Calculated properties

LaIr (Fm-3m), (331) surface / PBE (remark: perhaps lowered by a distortion) / surface formation energy: 0.6 J m-2
InSiS3 (C2/m) / HSE06+D3 / calculated E_gap: 2.4 eV